With DFT (LDA), we obtain for a (001) slab of Al2Cu3 (C2/m) (15.5 Å film) (remark: doubtful: it includes the strain energy of another functional's geometry) a specific surface energy of 1.59 J m⁻². Calculations on a (010) slab of fergusonite TaLuO4 (C2/c) (5.4 Å film) with DFT-PBE yield a specific surface energy of 1.31 J m⁻². With PET-MAD-S 1.6 (machine-learned potential), we obtain for a (100) slab of VYO4 (I41/amd) (10.7 Å film) a specific surface energy of 0.64 J m⁻². Calculations on a (10-10) slab of CdPb2S2Se (P-3m1) (7.1 Å film) with SevenNet-0 (machine-learned potential) yield a specific surface energy of 0.28 J m⁻². With DFT-PBEsol, we obtain for a (001) slab of Ni2BaAs2 (C2/m) (7.8 Å film) a specific surface energy of 0.73 J m⁻². With DFT-PBE, we obtain for a (001) slab of monoclinic HfO2 (7.8 Å film) a specific surface energy of 1.35 J m⁻². Calculations on a (010) slab of VTiSi4 (Amm2) (7.0 Å film) with AM05 (remark: doubtful: it includes the strain energy of another functional's geometry) yield a specific surface energy of 2.10 J m⁻². Calculations on a (100) slab of KHS (P21/m) (8.4 Å film) with PBE+D3 (remark: doubtful: it includes the strain energy of another functional's geometry) yield a specific surface energy of 0.34 J m⁻².